CuAu-ordered AlGaAs2 (space group P-4m2, tetragonal) by PBE+D3(BJ) → volume 23.0 Å³/atom
titanium dibromide (space group Fm-3m, cubic) by DFT-PBEsol → volume 23.0 Å³/atom